DFT results

Mn incorporated on the Cd sublattice (Mn_{Cd}) in Hg3CdS4 (space group I-42m) (in the growth that favours it most) was studied in r²SCAN+rVV10 with HSE06 band edges, where its formation energy for EF in the middle of the band gap equals 0.03 eV.

Within r²SCAN with HSE06 band edges, a native Lu interstitial (Lu_{i}) in BaLu2O4 (space group Pnma) (in the growth that favours it most) (remark: further charges may be stable) is found to have a formation energy for EF in the middle of the band gap of 1.30 eV.

Within r²SCAN with HSE06 band edges, Sn incorporated on the Bi sublattice (Sn_{Bi}) in Bi10Mo3O24 (space group C2) (site 4c at 0.24 0.48 0.81, in the growth that favours it most) is found to have a formation energy for EF in the middle of the band gap of 1.09 eV.

A Nb vacancy (V_{Nb}) in InNbO4 (space group C2/m) (in the growth that favours it most) was studied in r²SCAN with HSE06 band edges, where its formation energy for EF in the middle of the band gap equals 6.43 eV.